First-principles data

## TiAlN$_2$ [I4$_1$/amd], fluorine at an interstitial site (F$_\text{i}$), kick-out configuration with F on the N site, in equilibrium with 1 bar F$_2$, provided no compound precipitates
r2SCAN+rVV10 on rescaled r2SCAN geometries results
remark: not checked against measurements
log10 of the fluorine solubility (atoms per host atom) at 100 °C: -29.8
log10 of the fluorine solubility (atoms per host atom) at 400 °C: -18.5
log10 of the fluorine solubility (atoms per host atom) at 800 °C: -13.1

## TaN [P-6m2], fluorine at an interstitial site (F$_\text{i}$), p(F$_2$) = 1 bar, compound formation neglected
DFT (r2SCAN) results
remark: not checked against measurements
log10 of the fluorine solubility (atoms per host atom) at 100 °C: -17.7
log10 of the fluorine solubility (atoms per host atom) at 400 °C: -12.1
log10 of the fluorine solubility (atoms per host atom) at 800 °C: -9.5

## IrO$_2$ [P4$_2$/mnm], fluorine at an interstitial site (F$_\text{i}$), p(F$_2$) = 1 bar, compound formation neglected
DFT (r2SCAN) results
remark: not checked against measurements
log10 of the fluorine solubility (atoms per host atom) at 100 °C: -30.3
log10 of the fluorine solubility (atoms per host atom) at 400 °C: -18.8
log10 of the fluorine solubility (atoms per host atom) at 800 °C: -13.4

## Ir [Fm-3m], interstitial F, under 1 bar of F2, if no compound forms
RPBE on rescaled r2SCAN geometries results
remark: not checked against measurements
log10 of the fluorine solubility (atoms per host atom) at 100 °C: -65.8
log10 of the fluorine solubility (atoms per host atom) at 400 °C: -38.5
log10 of the fluorine solubility (atoms per host atom) at 800 °C: -25.7

## Cu [Fm-3m], interstitial F, under 1 bar of F2, if no compound forms
PBEsol on rescaled r2SCAN geometries results
remark: not checked against measurements
log10 of the fluorine solubility (atoms per host atom) at 100 °C: -13.0
log10 of the fluorine solubility (atoms per host atom) at 400 °C: -8.9
log10 of the fluorine solubility (atoms per host atom) at 800 °C: -7.0